[rev-vdW-DF2] (0001) face of beta-Si3N4 carrying 6.0 NH2 sites and 6.0 NH sites per nm², band of the antisymmetric Si-N stretch of NH bonded to two Si (mixed with the bend of NH bonded to two Si; 9 modes per cell), cell area 1.5 nm² (remark: not checked against measurements): infrared intensity (per cell, field normal to the surface) = 31 km/mol
[r²SCAN] ZrHfO4 (space group Pc, No. 7), W–Al defect pair (W(Hf)–Al(Zr)), polar orthorhombic phase, Hf and Zr in alternate (001) planes, charge +1, atom: O with 1 W at 1.88 Å, 1 Zr at 2.11 Å and 1 Hf at 2.24 Å, 1.9 Å from the defect: Bader charge of O (ground state) = -1.15 e, change in the Bader charge of O (from the perfect crystal) = 0.19 e
[HSE06 (partly with r2SCAN force constants) + T-matrix and Boltzmann transport] m-HfO2, Se substituting for O, neutral defect at a three-coordinate O site, Se displaced from the site on relaxation, 1×10²⁰ defects per cm³, isotropic average (remark: the same calculation in r2SCAN missed its lab check; the host's anharmonic force constants fit less well than usual): reduction of the lattice thermal conductivity at 300 K = 21 %, added thermal resistivity at 300 K = 20 m K/kW
[PW6B95-D3(BJ)//ωB97X-D3(BJ)] the product complex of the gas-phase ligand exchange SnH(CH3)3 + AlH3 → SnH2(CH3)2 + AlH2(CH3), singlet (remark: not checked against measurements): enthalpy at 298 K relative to the separated reactants = -63.6 kJ/mol